| Compound | Case | Method | Remark | Result |
|---|---|---|---|---|
| dimerized Ge(100)-(2×1) with one terminal Ge-H bond per dimer atom | etch step (*Ge)2(*GeH)Ge• + CH3Cl(g) → (*Ge)2(*GeH)GeCl + CH3(g) (the dangling bond taking Cl from CH3Cl), 1.28 nm² cell | transition-state theory on rev-vdW-DF2//r2SCAN+rVV10 | r2SCAN+rVV10 missed its lab check on barriers; semilocal DFT tends to lower or remove radicals' barriers | common logarithm of the rate in s⁻¹ per empty site for crossing the barrier from the gas at 1 Torr and 25 °C -0.1; common logarithm of the rate in s⁻¹ per empty site for crossing the barrier from the gas at 1 Torr and 250 °C 1.5; common logarithm of the rate in s⁻¹ per empty site for crossing the barrier from the gas at 1 Torr and 600 °C 2.7; log10 of the elementary-step rate constant in s⁻¹ from the adsorbed state at T = 25 °C 5.9; log10 of the elementary-step rate constant in s⁻¹ from the adsorbed state at T = 250 °C 8.8 |
| uncovered MgO (100) crystal face | etch step CF3I(g) → CF3 (on 2 Mg and 1 O) + I (on 2 Mg), with the surface's Mg-O parted (CF3I breaking its C-I bond), 1.41 nm² cell | transition-state theory on HSE06-D3(BJ)//r2SCAN+rVV10 | not checked against measurements; a lower path may exist | common logarithm of the rate in s⁻¹ per empty site for crossing the barrier from the gas at 1 Torr and 25 °C -31.3; common logarithm of the rate in s⁻¹ per empty site for crossing the barrier from the gas at 1 Torr and 250 °C -17.3; common logarithm of the rate in s⁻¹ per empty site for crossing the barrier from the gas at 1 Torr and 600 °C -9.6; log10 of the elementary-step rate constant in s⁻¹ from the adsorbed state at T = 25 °C -28.2; log10 of the elementary-step rate constant in s⁻¹ from the adsorbed state at T = 250 °C -10.7; log10 of the elementary-step rate constant in s⁻¹ from the adsorbed state at T = 600 °C -1.4 |
| GaAs (001) (beta2(2x4) reconstruction, otherwise clean) | reaction PH3(g) + Cl* → PH2* + HCl(g) (exchange with a surface group; the molecule's H atom bonds to the surface group's Cl atom, and the rest of the molecule stays on the surface) at a surface Ga atom at the trench's edge, a neighbouring As bears H, 2.55 nm² cell | transition-state theory on ωB97M-V//r2SCAN+rVV10 | not checked against measurements; a higher saddle may lie on the way; the barrier may be largely the molecule's release from another site | lg(r/s⁻¹) per free surface site, gas → TS, 1 Torr, 400 °C -8.3; lg(r/s⁻¹) per free surface site, gas → TS, 1 Torr, 550 °C -6.3; lg(r/s⁻¹) per free surface site, gas → TS, 1 Torr, 700 °C -4.9; log10 k_ads→TS (k in s⁻¹) at 400 °C -4.1; log10 k_ads→TS (k in s⁻¹) at 550 °C -1.0; log10 k_ads→TS (k in s⁻¹) at 700 °C 1.1 |
| amorphous Si2N2O terminated with 1.7 NH2, 3.4 OH and 3.4 NH groups per nm² | etch step (*N)(*O)2Si(NH2) + HCl(g) → (*N)(*O)2SiCl + NH3(g) (HCl replacing NH2), at the Si that starts bonded to O at 1.63, O at 1.64, N at 1.71 and N at 1.72 Å, whose 1.71 Å bond breaks, 1.18 nm² cell | transition-state theory on rev-vdW-DF2//r2SCAN+rVV10 | r2SCAN+rVV10 missed its lab check on barriers; a higher saddle may lie on the way; its edge-sharing tetrahedra may be unusually reactive; one patch of a glass that a learned potential made; one site of one small amorphous model; the saddle covers only a later part of the step; the surface is metastable, as it has a lower form | common logarithm of the rate in s⁻¹ per empty site for crossing the barrier from the gas at 1 Torr and 25 °C 2.3; common logarithm of the rate in s⁻¹ per empty site for crossing the barrier from the gas at 1 Torr and 250 °C 2.1; common logarithm of the rate in s⁻¹ per empty site for crossing the barrier from the gas at 1 Torr and 600 °C 2.1 |
| α-cristobalite SiO2(101) with 4.9 single silanols per nm² | reaction Sn-O-H* + InMe3 → Sn-O-InMe2* + CH4 (next cycle's ligand exchange; following O-H* + SnCl4 → O-SnCl3* + HCl and then O-SnCl3* + H2O → O-SnCl2(OH)* + HCl and then O-SnCl2(OH)* + H2O → O-SnCl(OH)2* + HCl and then O-SnCl(OH)2* + H2O → O-Sn(OH)3* + HCl; the grafted Sn is bonded to one O and one OH of the surface), 1.63 nm² cell | transition-state theory on rev-vdW-DF2//r2SCAN+rVV10 | r2SCAN+rVV10 missed its lab check on barriers; other bonds change too; the starting surface has a lower form | log_10 r for barrier crossing from the gas phase (r in s⁻¹ per unoccupied site, p = 1 Torr, T = 100 °C) 4.2; log_10 r for barrier crossing from the gas phase (r in s⁻¹ per unoccupied site, p = 1 Torr, T = 200 °C) 3.1; log_10 r for barrier crossing from the gas phase (r in s⁻¹ per unoccupied site, p = 1 Torr, T = 300 °C) 2.5; log_10 r for barrier crossing from the gas phase (r in s⁻¹ per unoccupied site, p = 1 Torr, T = 400 °C) 2.1; log10 surface reaction rate constant (s⁻¹, from the adsorbed state, 100 °C) 6.3; log10 surface reaction rate constant (s⁻¹, from the adsorbed state, 200 °C) 7.4 |
| GaN(0001) with OH on 75% and H2O on 25% of the top-layer Ga atoms | reaction O-H* + WF6 → O-WF5* + HF (first ligand exchange), 1.05 nm² cell | transition-state theory on ωB97M-V//r2SCAN+rVV10 | r2SCAN+rVV10 missed its lab check on barriers; a higher saddle may lie on the way; other bonds change too; the polar slab has an unscreened field | lg(r/s⁻¹) per free surface site, gas → TS, 1 Torr, 400 °C 3.9; log10 k_ads→TS (k in s⁻¹) at 100 °C 1.0; log10 k_ads→TS (k in s⁻¹) at 200 °C 3.8; log10 k_ads→TS (k in s⁻¹) at 300 °C 5.6; log10 k_ads→TS (k in s⁻¹) at 400 °C 6.8 |
| monoclinic HfO2(-111) bearing 2.3 terminal OH and 2.3 bridging OH per nm² (hydroxylated) | reaction O-H* + SiH4 → O-SiH3* + H2 (first ligand exchange), 1.31 nm² cell | transition-state theory on rev-vdW-DF2//r2SCAN+rVV10 | r2SCAN+rVV10 missed its lab check on barriers; the saddle may be that of another motion | log_10 r for barrier crossing from the gas phase (r in s⁻¹ per unoccupied site, p = 1 Torr, T = 100 °C) -3.3; log_10 r for barrier crossing from the gas phase (r in s⁻¹ per unoccupied site, p = 1 Torr, T = 200 °C) -2.4; log_10 r for barrier crossing from the gas phase (r in s⁻¹ per unoccupied site, p = 1 Torr, T = 300 °C) -1.7; log_10 r for barrier crossing from the gas phase (r in s⁻¹ per unoccupied site, p = 1 Torr, T = 400 °C) -1.3; log10 surface reaction rate constant (s⁻¹, from the adsorbed state, 100 °C) 6.7 |
| otherwise H-terminated Si0.25Ge0.75(001)-(2×1), coherently strained to Si (−3.0% strain) | reaction Ge2H6(g) → GeH3* + GeH3* (dissociative adsorption) at the two atoms of one dimer (bare Si and bare Si), 2.36 nm² cell | transition-state theory on r2SCAN+rVV10 | this method missed its lab check on barriers; a lower path may exist; one random arrangement of the alloy | lg(r/s⁻¹) per free surface site, gas → TS, 1 Torr, 300 °C -0.1; lg(r/s⁻¹) per free surface site, gas → TS, 1 Torr, 400 °C 0.1; lg(r/s⁻¹) per free surface site, gas → TS, 1 Torr, 500 °C 0.3; log10 k_ads→TS (k in s⁻¹) at 300 °C 6.6; log10 k_ads→TS (k in s⁻¹) at 400 °C 7.5; log10 k_ads→TS (k in s⁻¹) at 500 °C 8.1 |
| fluorine-passivated α-Al2O3(0001) with 10.2 fluorine atoms per nm² | ligand transfer F* + GeCl4 → Cl* + GeFCl3, which hands Cl to a top Al atom (originally bonded to 2 O and 2 F), 1.37 nm² cell | transition-state theory on r2SCAN+rVV10 | this method missed its lab check on barriers; the products lie above the transition state; the starting site has a lower form | log10 of the pseudo-first-order rate constant in s⁻¹ per free site, from the gas at 1 Torr and 150 °C 0.4; log10 of the pseudo-first-order rate constant in s⁻¹ per free site, from the gas at 1 Torr and 250 °C 0.5; log10 of the pseudo-first-order rate constant in s⁻¹ per free site, from the gas at 1 Torr and 350 °C 0.5; log10 k_ads→TS (s⁻¹) at 150 °C, adsorbed state as reactant 7.1; log10 k_ads→TS (s⁻¹) at 250 °C, adsorbed state as reactant 8.0; log10 k_ads→TS (s⁻¹) at 350 °C, adsorbed state as reactant 8.7 |
| dimerized silicon (100)-(2×1) with one Si–H bond per dimer atom | reaction Si-H* + TaF5 → Si-TaF4* + HF (ligand exchange on a hydrogen-ended surface), 1.18 nm² cell | transition-state theory on HSE06-D3(BJ)//r2SCAN+rVV10 with a ωB97M-V cluster correction | not checked against measurements | log_10 r for barrier crossing from the gas phase (r in s⁻¹ per unoccupied site, p = 1 Torr, T = 100 °C) -15.6; log_10 r for barrier crossing from the gas phase (r in s⁻¹ per unoccupied site, p = 1 Torr, T = 200 °C) -12.0; log_10 r for barrier crossing from the gas phase (r in s⁻¹ per unoccupied site, p = 1 Torr, T = 300 °C) -9.6; log_10 r for barrier crossing from the gas phase (r in s⁻¹ per unoccupied site, p = 1 Torr, T = 400 °C) -7.9; log10 surface reaction rate constant (s⁻¹, from the adsorbed state, 100 °C) -12.0; log10 surface reaction rate constant (s⁻¹, from the adsorbed state, 200 °C) -6.7 |
| diamond (111) (H-terminated apart from the reacting site) | reaction H(g) + NH2* → NH* + H2(g) (abstraction by a radical) at a surface C atom, a neighbouring C bears H, 0.88 nm² cell | transition-state theory on HSE06-D3(BJ)//r2SCAN+rVV10 | r2SCAN+rVV10 missed its lab check on barriers | lg(r/s⁻¹) per free surface site, gas → TS, 1 Torr, 700 °C 3.3; lg(r/s⁻¹) per free surface site, gas → TS, 1 Torr, 900 °C 3.6; lg(r/s⁻¹) per free surface site, gas → TS, 1 Torr, 1100 °C 3.9 |
| amorphous InGaZnO4 surface with 6.9 OH groups per square nanometer | reaction OH* + EtOH → OEt* + H2O (surface group's replacement), 1.16 nm² cell | transition-state theory on r2SCAN+rVV10 | not checked against measurements; one patch of a glass that a learned potential made; the barrier may be largely the molecule's release from another site; the products lie above the transition state | log_10 r for barrier crossing from the gas phase (r in s⁻¹ per unoccupied site, p = 1 Torr, T = 300 °C) 4.2; log_10 r for barrier crossing from the gas phase (r in s⁻¹ per unoccupied site, p = 1 Torr, T = 400 °C) 3.6; log10 surface reaction rate constant (s⁻¹, from the adsorbed state, 100 °C) 4.3; log10 surface reaction rate constant (s⁻¹, from the adsorbed state, 200 °C) 6.1; log10 surface reaction rate constant (s⁻¹, from the adsorbed state, 300 °C) 7.3; log10 surface reaction rate constant (s⁻¹, from the adsorbed state, 400 °C) 8.1 |
| a-Si3N4 surface model with 4.3 NH2 sites and 4.3 NH sites per nm² | etch step (*N)3Si(OH) + H2O(g) → (*N)2Si(OH)2 + *NH (H2O breaking the Si-N back bond, with a neighbouring group of the surface as the proton's relay), at the Si that starts bonded to O at 1.65, N at 1.73, N at 1.78 and N at 1.79 Å, whose 1.73 Å bond breaks, 1.16 nm² cell | transition-state theory on r2SCAN+rVV10 | this method missed its lab check on barriers; a lower path may exist; its edge-sharing tetrahedra may be unusually reactive; one patch of a glass that a learned potential made; one site of one small amorphous model; the surface is metastable, as it has a lower form | common logarithm of the rate in s⁻¹ per empty site for crossing the barrier from the gas at 1 Torr and 250 °C -11.3; common logarithm of the rate in s⁻¹ per empty site for crossing the barrier from the gas at 1 Torr and 600 °C -6.5; log10 of the elementary-step rate constant in s⁻¹ from the adsorbed state at T = 25 °C -22.1; log10 of the elementary-step rate constant in s⁻¹ from the adsorbed state at T = 250 °C -7.5; log10 of the elementary-step rate constant in s⁻¹ from the adsorbed state at T = 600 °C 0.2 |
| bare rutile GeO2(110) | etch step COF2(g) → COF (on 1 O) + F (on 1 Ge) (COF2 breaking its C-F bond), 1.07 nm² cell | transition-state theory on rev-vdW-DF2//r2SCAN+rVV10 | not checked against measurements; sensitive to the slab's thickness | common logarithm of the rate in s⁻¹ per empty site for crossing the barrier from the gas at 1 Torr and 25 °C 0.2; common logarithm of the rate in s⁻¹ per empty site for crossing the barrier from the gas at 1 Torr and 250 °C 0.4; common logarithm of the rate in s⁻¹ per empty site for crossing the barrier from the gas at 1 Torr and 600 °C 0.8; log10 of the elementary-step rate constant in s⁻¹ from the adsorbed state at T = 25 °C 2.7; log10 of the elementary-step rate constant in s⁻¹ from the adsorbed state at T = 250 °C 6.9; log10 of the elementary-step rate constant in s⁻¹ from the adsorbed state at T = 600 °C 9.1 |
| clean AlN(10-10) slab | reaction PH3(g) → PH2* + H* (dissociative adsorption; PH2 goes to the Al atom and H to the N atom) at two bonded surface atoms (bare Al and bare N), 1.23 nm² cell | transition-state theory on HSE06-D3(BJ)//r2SCAN+rVV10 | r2SCAN+rVV10 missed its lab check on barriers | log_10 r for barrier crossing from the gas phase (r in s⁻¹ per unoccupied site, p = 1 Torr, T = 1100 °C) 4.2; log_10 r for barrier crossing from the gas phase (r in s⁻¹ per unoccupied site, p = 1 Torr, T = 1350 °C) 4.1; log_10 r for barrier crossing from the gas phase (r in s⁻¹ per unoccupied site, p = 1 Torr, T = 1600 °C) 4.0; log10 surface reaction rate constant (s⁻¹, from the adsorbed state, 1100 °C) 10.1; log10 surface reaction rate constant (s⁻¹, from the adsorbed state, 1350 °C) 10.6; log10 surface reaction rate constant (s⁻¹, from the adsorbed state, 1600 °C) 11.0 |
| SnF4(001) | ligand transfer F* + BCl3 → Cl* + BFCl2, which hands Cl to a top Sn atom (originally bonded to 6 F; already with 1 Cl in place of as many F), 1.65 nm² cell | transition-state theory on RPBE//r2SCAN+rVV10 | r2SCAN+rVV10 missed its lab check on barriers | log10 of the pseudo-first-order rate constant in s⁻¹ per free site, from the gas at 1 Torr and 150 °C -15.0; log10 of the pseudo-first-order rate constant in s⁻¹ per free site, from the gas at 1 Torr and 250 °C -12.0; log10 of the pseudo-first-order rate constant in s⁻¹ per free site, from the gas at 1 Torr and 350 °C -10.0 |
| hydroxylated monoclinic ZrO2(-111), with 4.5 bridging OH per nm² | reaction O-AlEt2* + H2O → O-AlEt(OH)* + C2H6 (co-reactant's ligand exchange; following O-H* + AlEt3 → O-AlEt2* + C2H6; the grafted Al is bonded to two O of the surface), 1.33 nm² cell | transition-state theory on r2SCAN+rVV10 | this method missed its lab check on barriers; a higher saddle may lie on the way; a lower path may exist; the barrier may be largely the molecule's release from another site | log_10 r for barrier crossing from the gas phase (r in s⁻¹ per unoccupied site, p = 1 Torr, T = 400 °C) 0.2; log10 surface reaction rate constant (s⁻¹, from the adsorbed state, 100 °C) -8.9; log10 surface reaction rate constant (s⁻¹, from the adsorbed state, 200 °C) -4.3; log10 surface reaction rate constant (s⁻¹, from the adsorbed state, 300 °C) -1.4; log10 surface reaction rate constant (s⁻¹, from the adsorbed state, 400 °C) 0.7 |
| adsorbate-free GaN(10-10) | reaction Ga(CH3)3(g) → Ga(CH3)2* + CH3* (dissociative adsorption; Ga(CH3)2 goes to the N atom and CH3 to the B atom) at two bonded surface atoms (bare B and bare N), 1.32 nm² cell | transition-state theory on RPBE//r2SCAN+rVV10 | r2SCAN+rVV10 missed its lab check on barriers | lg(r/s⁻¹) per free surface site, gas → TS, 1 Torr, 700 °C -6.3; lg(r/s⁻¹) per free surface site, gas → TS, 1 Torr, 900 °C -5.4; lg(r/s⁻¹) per free surface site, gas → TS, 1 Torr, 1100 °C -4.7 |
| otherwise clean GaP(110) | reaction H2(g) + CH3* → H* + CH4(g) (exchange with a surface group; the molecule's H atom bonds to the surface group's C atom, and the rest of the molecule stays on the surface) at a surface Ga atom, a neighbouring P bears H, 1.25 nm² cell | transition-state theory on RPBE//r2SCAN+rVV10 | not checked against measurements | log_10 r for barrier crossing from the gas phase (r in s⁻¹ per unoccupied site, p = 1 Torr, T = 400 °C) -8.2; log_10 r for barrier crossing from the gas phase (r in s⁻¹ per unoccupied site, p = 1 Torr, T = 550 °C) -6.2; log_10 r for barrier crossing from the gas phase (r in s⁻¹ per unoccupied site, p = 1 Torr, T = 700 °C) -4.7 |
| (110) CuCl | ligand transfer Cl* + HBr → Br* + HCl, which hands Br to a top Cu atom (originally bonded to 3 Cl), 1.60 nm² cell | transition-state theory on HSE06-D3(BJ)//r2SCAN+rVV10 | r2SCAN+rVV10 missed its lab check on barriers; a lower path may exist; the whole slab distorted, so it may not be the real surface | log10 of the pseudo-first-order rate constant in s⁻¹ per free site, from the gas at 1 Torr and 150 °C 1.7; log10 of the pseudo-first-order rate constant in s⁻¹ per free site, from the gas at 1 Torr and 250 °C 1.8; log10 of the pseudo-first-order rate constant in s⁻¹ per free site, from the gas at 1 Torr and 350 °C 1.9; log10 k_ads→TS (s⁻¹) at 150 °C, adsorbed state as reactant 7.0; log10 k_ads→TS (s⁻¹) at 250 °C, adsorbed state as reactant 7.9; log10 k_ads→TS (s⁻¹) at 350 °C, adsorbed state as reactant 8.6 |
| amorphous ZrF4 (a-ZrF4) | ligand transfer F* + SiCl2(CH3)2 → Cl* + SiFCl(CH3)2, which hands Cl to a top Zr atom (originally bonded to 6 F), 1.39 nm² cell | transition-state theory on r2SCAN+rVV10 | this method missed its lab check on barriers; one site of one small amorphous model | log10 of the pseudo-first-order rate constant in s⁻¹ per free site, from the gas at 1 Torr and 150 °C -1.9; log10 of the pseudo-first-order rate constant in s⁻¹ per free site, from the gas at 1 Torr and 250 °C -1.5; log10 of the pseudo-first-order rate constant in s⁻¹ per free site, from the gas at 1 Torr and 350 °C -1.2; log10 k_ads→TS (s⁻¹) at 150 °C, adsorbed state as reactant 4.0; log10 k_ads→TS (s⁻¹) at 250 °C, adsorbed state as reactant 5.6; log10 k_ads→TS (s⁻¹) at 350 °C, adsorbed state as reactant 6.7 |
| (100) HfF4 | ligand transfer F* + AlCl(CH3)2 → CH3* + AlFCl(CH3), which hands CH3 to a top Hf atom (originally bonded to 6 F; already with 2 CH3 in place of as many F), 1.52 nm² cell | transition-state theory on RPBE//r2SCAN+rVV10 | r2SCAN+rVV10 missed its lab check on barriers; a lower path may exist; the barrier may be largely the molecule's release from another site | log10 of the pseudo-first-order rate constant in s⁻¹ per free site, from the gas at 1 Torr and 250 °C -24.1; log10 of the pseudo-first-order rate constant in s⁻¹ per free site, from the gas at 1 Torr and 350 °C -20.5 |
| H-covered 4H-SiC(0001) with one adatom bound to each topmost Si | etch step (*C)3Si• + CH3Cl(g) → (*C)3SiCl + CH3(g) (the dangling bond taking Cl from CH3Cl), 0.98 nm² cell | transition-state theory on HSE06-D3(BJ)//r2SCAN+rVV10 with a CCSD(T) cluster correction | this method missed its lab check on barriers; on the hexagonally stacked one of this polytype's two terraces; semilocal DFT tends to lower or remove radicals' barriers | common logarithm of the rate in s⁻¹ per empty site for crossing the barrier from the gas at 1 Torr and 25 °C 2.0; common logarithm of the rate in s⁻¹ per empty site for crossing the barrier from the gas at 1 Torr and 250 °C 2.6; common logarithm of the rate in s⁻¹ per empty site for crossing the barrier from the gas at 1 Torr and 600 °C 3.1; log10 of the elementary-step rate constant in s⁻¹ from the adsorbed state at T = 25 °C 8.0; log10 of the elementary-step rate constant in s⁻¹ from the adsorbed state at T = 250 °C 9.7 |
| clean InP (001) 2×4 mixed-dimer structure | reaction H2Se(g) → SeH* + H* (dissociative adsorption; SeH goes to the In atom and H to the P atom) at the two atoms of one dimer (bare In and bare P), 2.77 nm² cell | transition-state theory on rev-vdW-DF2//r2SCAN+rVV10 | r2SCAN+rVV10 missed its lab check on barriers | log_10 r for barrier crossing from the gas phase (r in s⁻¹ per unoccupied site, p = 1 Torr, T = 400 °C) 4.5; log_10 r for barrier crossing from the gas phase (r in s⁻¹ per unoccupied site, p = 1 Torr, T = 550 °C) 4.1; log_10 r for barrier crossing from the gas phase (r in s⁻¹ per unoccupied site, p = 1 Torr, T = 700 °C) 3.8; log10 surface reaction rate constant (s⁻¹, from the adsorbed state, 400 °C) 10.7; log10 surface reaction rate constant (s⁻¹, from the adsorbed state, 550 °C) 10.9; log10 surface reaction rate constant (s⁻¹, from the adsorbed state, 700 °C) 11.0 |
| Cl/Si0.5Ge0.5(100)-(2×1) at a coverage of one Cl on each dimer atom | etch step H(g) → H (on the site's neighbour Si), with none of the surface's bonds parted (the first reaction of H• near the Si-Si back bond of (*Si)2SiCl2; once the site has reacted with 1 Cl2), near the site: one Si that starts bonded to Si at 2.33, Si at 2.35, Si at 2.35 and Ge at 2.41 Å, 1.22 nm² cell | transition-state theory on rev-vdW-DF2//r2SCAN+rVV10 | r2SCAN+rVV10 missed its lab check on barriers; another bond may react more easily; includes the strain of a crowded layer; one random arrangement of the alloy; semilocal DFT tends to lower or remove radicals' barriers; the saddle may be that of another motion | common logarithm of the rate in s⁻¹ per empty site for crossing the barrier from the gas at 1 Torr and 25 °C 4.3; common logarithm of the rate in s⁻¹ per empty site for crossing the barrier from the gas at 1 Torr and 250 °C 4.7; common logarithm of the rate in s⁻¹ per empty site for crossing the barrier from the gas at 1 Torr and 600 °C 4.9 |
| LaCl3(10-10) | ligand transfer Cl* + Zn(C2H5)2 → C2H5* + ZnCl(C2H5), which hands C2H5 to a top La atom (originally bonded to 8 Cl), 1.96 nm² cell | transition-state theory on rev-vdW-DF2//r2SCAN+rVV10 | r2SCAN+rVV10 missed its lab check on barriers; a lower path may exist; the products lie above the transition state | log10 of the pseudo-first-order rate constant in s⁻¹ per free site, from the gas at 1 Torr and 150 °C -6.9; log10 of the pseudo-first-order rate constant in s⁻¹ per free site, from the gas at 1 Torr and 250 °C -5.5; log10 of the pseudo-first-order rate constant in s⁻¹ per free site, from the gas at 1 Torr and 350 °C -4.4; log10 k_ads→TS (s⁻¹) at 150 °C, adsorbed state as reactant -2.2; log10 k_ads→TS (s⁻¹) at 250 °C, adsorbed state as reactant 0.8; log10 k_ads→TS (s⁻¹) at 350 °C, adsorbed state as reactant 2.8 |
| hydroxylated bixbyite In2O3(111) with 3.4 bridging OH/nm² | reaction O-InCl2* + H2O → O-InCl(OH)* + HCl (co-reactant's ligand exchange; following O-H* + InCl3 → O-InCl2* + HCl; the grafted In is bonded to one O and one OH of the surface), 1.78 nm² cell | transition-state theory on RPBE//r2SCAN+rVV10 | r2SCAN+rVV10 missed its lab check on barriers; a higher saddle may lie on the way; the products lie above the transition state; the saddle may be that of another motion | lg(r/s⁻¹) per free surface site, gas → TS, 1 Torr, 200 °C -4.6; lg(r/s⁻¹) per free surface site, gas → TS, 1 Torr, 300 °C -3.1; lg(r/s⁻¹) per free surface site, gas → TS, 1 Torr, 400 °C -2.1; log10 k_ads→TS (k in s⁻¹) at 100 °C -2.0; log10 k_ads→TS (k in s⁻¹) at 200 °C 1.5; log10 k_ads→TS (k in s⁻¹) at 300 °C 3.8 |
| hydroxylated rutile SnO2 (110) surface with terminal and bridging OH densities of 4.7 and 4.7 nm⁻² respectively | reaction O-SnCl3* + H2O → O-SnCl2(OH)* + HCl (co-reactant's ligand exchange; following O-H* + SnCl4 → O-SnCl3* + HCl; the grafted Sn is bonded to one O and one OH of the surface), 1.29 nm² cell | transition-state theory on ωB97M-V//r2SCAN+rVV10 | r2SCAN+rVV10 missed its lab check on barriers; sensitive to the slab's thickness; the products lie above the transition state | lg(r/s⁻¹) per free surface site, gas → TS, 1 Torr, 100 °C -3.8; lg(r/s⁻¹) per free surface site, gas → TS, 1 Torr, 200 °C -2.7; lg(r/s⁻¹) per free surface site, gas → TS, 1 Torr, 300 °C -1.9; lg(r/s⁻¹) per free surface site, gas → TS, 1 Torr, 400 °C -1.3; log10 k_ads→TS (k in s⁻¹) at 100 °C -0.5; log10 k_ads→TS (k in s⁻¹) at 200 °C 2.3 |